Simulation summary

1. substitutional carbon (C_O) with additional hydrogen near the a-HfO₂/a-InGaZn₄O₇ heterointerface, 6.2 Å into the amorphous InGaZn4O7 from interface 1: r²SCAN (remark: one site in one model; shallow levels aren't counted; includes a wider rearrangement of the stack) stable charge across the gap of amorphous InGaZn4O7 7 e